First-principles data

According to r²SCAN+rVV10//rev-vdW-DF2, SiH2OCH(CH2N(CH3)2)(CH3) adsorbed on the Ni termination of δ-Ni2Si(100) (unit cell with b < a < c) (remark: the same calculation in rev-vdW-DF2 missed its lab check) has an E_form relative to CH4, NH3, H2O, SiH4 and H2 gases of 1.11 eV.

According to r²SCAN+rVV10, a C atom (bonded to 3 H and Si; one of 12 alike) of gaseous bis(bis(trimethylsilyl)amido)tin (Sn(hmds)2) (free gas-phase molecule) has a C-H bond distance of 1.09 Å and a C-Si bond distance of 1.88 Å.